First-principles data

gaseous PhCF3, name: trifluoromethylbenzene by G0W0@ωB97X-D3(BJ)//ωB97X-D3(BJ) (remark: not checked against measurements) => binding energy of occupied level 23 (counted from the highest, with levels of like energy grouped) 37.8 eV, binding energy of occupied level 24 (counted from the highest, with levels of like energy grouped) 40.5 eV